At the r2SCAN meta-GGA level, TlPb3Se4(010) (space group Cmmm, orthorhombic) (remark: on the TlPbSe2 side of (010), C next to Se, O to Pb and Se) shows an E_ads(dissociated CO2, adjacent fragments, r2SCAN) of 2.62 eV.

According to r2SCAN meta-GGA, Na2FeF5(11-2) (space group C2/c, monoclinic) has a γ_surf of 0.40 J/m2.

At the r2SCAN, against HSE06's band edges level, Se in an interstitial position (Se_i) in silicon dicarbodiimide (Si(CN2)2) (space group Pn-3m, cubic) shows a donor level below the CBM of 4.25 eV, an acceptor ionization energy ΔEA from the valence band edge of 2.86 eV and an ionization energy of the deepest defect level, measured from the nearer band edge of 2.71 eV.

At the r2SCAN meta-GGA level, SrAl2Sb2O7 (space group R32) shows a bulk elastic modulus of 65 GPa.

According to r2SCAN+rVV10, Ag2HgSnTe4 (space group I-4, tetragonal) has a net magnetic moment μ of 0.00 Bohr magnetons per atom.

At the r2SCAN+rVV10 level, ordered CdTe0.5Se0.25S0.25(110) (space group I-4, tetragonal) (against: CdTe) shows a semilocal IP of 5.74 eV and an electron affinity χ from a semilocal functional of 4.64 eV.

According to r2SCAN meta-GGA, CaLaSn2 (space group Amm2, orthorhombic) has a bulk elastic modulus of 51 GPa.

According to r2SCAN meta-GGA, Zn2SnSe4 (space group I-42m, tetragonal) has a mean atomic volume of 25.8 Å³/atom.